Compound, Space group, Case, Theory, Remark, Result
SrFe2O6, #162, -, PBEsol+SOC, not the ground state, magnetic moment per atom 0.67 μB/atom
Ir4Bi3SbSe4, #146, -, PET-MAD-S 1.6 (machine-learned potential), -, Hill-averaged shear modulus GH 73.68 GPa; polycrystalline Young's modulus (Hill) 184.0 GPa; largest normal-mode wavenumber at the simulation cell's Brillouin-zone center 216.0 cm^-1; formation energy referenced to the P213 phases of IrBiSe and IrSbSe 1.369 meV atom⁻¹; isotropic Poisson ratio (VRH) 0.248; longitudinal wave velocity of the polycrystalline aggregate 4.278 km s⁻¹
GdScGe(100) surface, #139, 4.2 Å film, HSE12s, -, WF 3.10 eV
Sr5Mg4Zn, #123, -, HSE06 hybrid DFT, doubtful: it includes the strain energy of another functional's geometry, formation enthalpy -0.05 eV per atom
TaMoS3Se, #8, -, HSE06+D3(BJ), -, calculated band gap 0.00 eV
Pb2GeBr6, #162, "2D sheet, 4 layers", rVV10, -, energy of cleavage 0.24 J/m²
HfTi2C2(11-20) surface, #166, 6.3 Å film, HSE06 hybrid DFT, -, calculated band gap 0.00 eV
Al2VO5(001) surface, #63, 14.3 Å film, HSE06 hybrid DFT, -, ionization potential 7.43 eV
La4Sn3, I-43d, "Ca substituting for La, 6.25% Ca", HSE06 hybrid DFT, doubtful, D(E) averaged from about 0.4 eV below to about 0.4 eV above EF 0.395 states/eV per atom
TaWN, P31m, "(10-10) surface, 18.0 Å film", MS-PBEl, -, D(E) averaged from about 0.2 eV below to about 0.2 eV above EF 0.533 states/eV per atom
Li2O(311) surface, #225, 13.8 Å film, HSE06 hybrid DFT, -, mean nearest-neighbour distance 1.881 angstrom; geometric slab thickness excluding atomic radii 12.79 angstrom; shortest interatomic contact 1.700 angstrom
LaBiO3(100) surface, #62, 12.9 Å film, r2SCAN meta-GGA, -, mean nearest-neighbour distance 2.172 angstrom; geometric slab thickness excluding atomic radii 11.53 angstrom; shortest interatomic contact 2.094 angstrom
Co6Al5CdSi3, #157, far pair, r2SCAN meta-GGA, doubtful, defect pairing energy (negative when pairing is favourable) -0.017 eV
TiAl3-type Pd3In, #139, "As substitutional on In, 1 in 8", r2SCAN meta-GGA, -, "a 4.138 angstrom; cell length c 7.416 angstrom; doped-site bond distance d_avg, averaged over the 12 nearest neighbours 2.794 angstrom; ΔV/V (per-atom volumes) -0.641 %"
LaCoBC, #129, -, TM, -, D(E) averaged from about 0.2 eV below to about 0.2 eV above EF 0.845 states/eV per atom; spin polarization ratio near the Fermi energy -50.42 %; highest spin moment of any atom 0.493 μ_B
La3Pt2CuIn3, #157, "Gd substitutional on La, 1 in 9", HISS, -, D(E) averaged from about 0.4 eV below to about 0.4 eV above EF 0.408 states/eV per atom; spin polarization ratio near the Fermi energy -1.13 %; total spin moment ms of the cell 7.166 μ_B; highest spin moment of any atom 7.126 μ_B